r2SCAN run on Li1 Mg1 N8 Ti4 V2 in C222 finished: shear modulus = 190 GPa, Young's modulus E = 454 GPa
r²SCAN+U run on Fe2 Ge8 Mg11 Mn8 O40 V1 in R3̄m finished: shear modulus = 87 GPa, Young's modulus E = 223 GPa
r2SCAN run on Nb4 Re1 Si9 Zn1 in C2 finished: shear modulus = 141.7 GPa, Young's modulus E = 340 GPa
r2SCAN run on Au1 Ba6 Hf2 O18 Sc1 Ti2 in P3m1 finished: shear modulus = 67 GPa, Young's modulus E = 173 GPa
r2SCAN run on TaBeB in P63/mmc finished: shear modulus = 240 GPa, Young's modulus E = 548 GPa
r2SCAN run on C10 Mn11 V14 in I4/m finished: shear modulus = 117 GPa, Young's modulus E = 283 GPa
r2SCAN run on Ca2 Hf1 O6 Ru1 in Cc finished: shear modulus = 89 GPa, Young's modulus E = 228 GPa
r2SCAN run on ordered Sr₀.₅Ca₀.₅TiO₃ in Cmcm finished: shear modulus = 110 GPa, Young's modulus E = 276 GPa
r2SCAN run on B4 Mn1 Ti1 in Pbam finished: shear modulus = 191 GPa, Young's modulus E = 454 GPa
r2SCAN run on Mn1 Ti1 in Pm3̄m finished: shear modulus = 55 GPa, Young's modulus E = 136 GPa
r2SCAN run on C3 Ta1 Tc2 Zr2 in I4/mmm finished: shear modulus = 176.1 GPa, Young's modulus E = 434 GPa
r2SCAN run on ordered Zr₀.₅Ti₁.₅CrMn₃ in P3m1 finished: shear modulus = 77 GPa, Young's modulus E = 161 GPa
r2SCAN run on O6 Tc1 Ti2 in Pnnm finished: shear modulus = 106 GPa, Young's modulus E = 278 GPa
r2SCAN run on ordered AlTa₀.₁₂₅Nb₀.₈₇₅O₄ in P2 finished: shear modulus = 121 GPa, Young's modulus E = 313 GPa
r2SCAN run on Co4 Mn1 Si3 in P4/mmm finished: shear modulus = 122 GPa, Young's modulus E = 313 GPa
r2SCAN run on RbSc3In3(NO2)F20 in P-1 finished: shear modulus = 19 GPa, Young's modulus E = 43 GPa
r²SCAN+D4 run on Y2IrAuBi2 in P-4m2 finished: shear modulus = 43 GPa, Young's modulus E = 112 GPa
r²SCAN+U run on tetragonal spinel FeCr₂O₄ finished: shear modulus = 71 GPa, Young's modulus E = 190 GPa; vs experiment: FeCr2O4 (chromite, spinel, Fd-3m): shear modulus 104.9 GPa (single crystal, 298 K)
r2SCAN run on Mn4C3N in P-6m2 finished: shear modulus = 248 GPa, Young's modulus E = 611 GPa
r²SCAN+U run on Mo2 Ni1 O4 in Cc finished: shear modulus = 39 GPa, Young's modulus E = 108 GPa
r²SCAN+U run on Mn3PdF8 in P2 finished: shear modulus = 24 GPa, Young's modulus E = 66 GPa
r2SCAN run on Mn4 Nb5 Pd1 in C2 finished: shear modulus = 86 GPa, Young's modulus E = 216 GPa
r2SCAN run on BaTcO3 in P63mc finished: shear modulus = 57 GPa, Young's modulus E = 149 GPa
r2SCAN run on YMgRh2IrZn in Cm finished: shear modulus = 49 GPa, Young's modulus E = 134 GPa
r2SCAN run on Mn5 Mo3 Zr4 in P6̄m2 finished: shear modulus = 64 GPa, Young's modulus E = 161 GPa
r2SCAN run on Bi1 Cd1 La1 O1 in P4/nmm finished: shear modulus = 30 GPa, Young's modulus E = 76 GPa
r2SCAN run on Al2 Mn2 O7 in P2/m finished: shear modulus = 110 GPa, Young's modulus E = 282 GPa
r2SCAN run on Co1 Mn2 Zn1 in P4₂/mnm finished: shear modulus = 64 GPa, Young's modulus E = 159 GPa
r2SCAN run on Li₂Si₂O₅·10H₂O in C2 finished: shear modulus = 20 GPa, Young's modulus E = 48 GPa
r2SCAN run on Nb1 O4 Y1 in P2/c finished: shear modulus = 70 GPa, Young's modulus E = 183 GPa
r2SCAN run on O6 Sr3 Tc1 Zn1 in R3̄c finished: shear modulus = 54 GPa, Young's modulus E = 140 GPa
PBEsol run on Sc5Hf3Ni8 in Pm-3m finished: shear modulus = 50 GPa, Young's modulus E = 133 GPa